Computed values

HSE06 gives Cr-doped monoclinic HfO2 (P21/c) with Cr on 18.8% of cation sites and charge-compensating vacancies on 4.69% of O sites (fully relaxed, single Hf26Cr6O61 SQS) an orientationally averaged static dielectric constant, clamped cell of 16.4, a lowest principal static dielectric constant at constant strain of 14.5, an intermediate principal static dielectric constant (strain-clamped) of 17.0 and a maximum principal value of the clamped static dielectric tensor (constant strain) of 17.9. PBEsol predicts that polar Pca2₁ HfO2 with cation-site fractions of 6.25% Gd and 6.25% Ta (fully relaxed, single Hf28Gd2Ta2O64 SQS) has an orientationally averaged static dielectric constant, clamped cell of 23.2, a static relative permittivity ε_r along the long axis a at constant strain of 20.7, a static relative permittivity ε_r along the b axis at constant strain of 25.9 and an ε_c at fixed strain (static, polar axis) of 23.1. PBEsol predicts that polar orthorhombic (Pca21) Hf0.5Zr0.5O2 with Al on 6.25% of the cation sites, compensating vacancies on 1.56% of the O sites and uncompensated vacancies on 1.56% of the O sites (stress-free, one quasi-random Hf15Zr15Al2O62 cell) (remark: not checked against measurements) has an orientationally averaged static dielectric constant, clamped cell of 25.8, a one third of the trace of the optical dielectric tensor of 5.49, a static relative permittivity ε_r along the long axis a at constant strain of 22.0, a static relative permittivity ε_r along the b axis at constant strain of 26.8 and an ε_c at fixed strain (static, polar axis) of 28.5. PBEsol gives Gd-doped polar orthorhombic ZrO2 (Pca2₁) with Gd on 6.25% of cation sites and charge-compensating vacancies on 1.56% of O sites ((111) film, +2% biaxial strain, one Zr30Gd2O63 SQS) (remark: not checked against measurements) an orientationally averaged static dielectric constant, clamped cell of 32.6, a κ along the surface normal of the film (static, fixed strain) of 31.5, a one third of the trace of the optical dielectric tensor of 5.42, a static relative permittivity ε_r along the long axis a at constant strain of 24.1, a static relative permittivity ε_r along the b axis at constant strain of 32.9 and an ε_c at fixed strain (static, polar axis) of 40.9. PBEsol predicts that perovskite SrTiO3 with 1 Y for Ti and 1 F for O in 8 formula units (lowest arrangement found, stress-free, space group P1, pseudocubic axes a ≤ b ≤ c, single domain at 0 K and fixed strain) (remark: the same calculation in r2SCAN+rVV10 missed its lab check; the cell is polar, so this may be a frozen ferroelectric's response; omits the quantum motion that keeps real SrTiO3 non-polar) has a directionally averaged static relative permittivity ε_r of 56.8, a total (electronic + ionic) dielectric constant along a of 67.3, a static relative permittivity along the b axis of 57.7 and a total (ionic + electronic) dielectric constant in the c direction of 45.2. LDA predicts that perovskite BaTiO3 ((110) film clamped to the lattice of SrRuO3, space group Amm2, pseudocubic axes a ≤ b, single domain at 0 K and fixed strain) (remark: the same calculation in r2SCAN+rVV10 missed its lab check; the cell is polar, so this may be a frozen ferroelectric's response) has a directionally averaged static relative permittivity ε_r of 88.0, an out-of-plane ε(0) of 64.9, a total (electronic + ionic) dielectric constant along a of 71.6, a static relative permittivity along the b axis of 71.7 and a total (ionic + electronic) dielectric constant in the c direction of 121. PBEsol predicts that defective BaTiO3 in the perovskite structure with 1 O vacancy and 1 Ti-site Ba per 8 f.u. (most stable configuration found, fully relaxed cell, monoclinic Cm, pseudocubic a ≤ b ≤ c, monodomain, constant strain, T = 0 K) (remark: the same calculation in r2SCAN+rVV10 missed its lab check; a very soft mode makes the permittivity uncertain along one axis; the cell is polar, so this may be a frozen ferroelectric's response) has a directionally averaged static relative permittivity ε_r of 68.2, a total (electronic + ionic) dielectric constant along a of 92.1, a static relative permittivity along the b axis of 92.1 and a total (ionic + electronic) dielectric constant in the c direction of 20.6. LDA predicts that Ni-doped monoclinic ZrO2 (P21/c) with Ni on 6.25% of cation sites and charge-compensating vacancies on 3.12% of O sites (fully relaxed, single Zr30Ni2O62 SQS) (remark: the gap is narrow, which makes responses unsure) has an orientationally averaged static dielectric constant, clamped cell of 18.9, a lowest principal static dielectric constant at constant strain of 15.9, an intermediate principal static dielectric constant (strain-clamped) of 19.6 and a maximum principal value of the clamped static dielectric tensor (constant strain) of 21.1.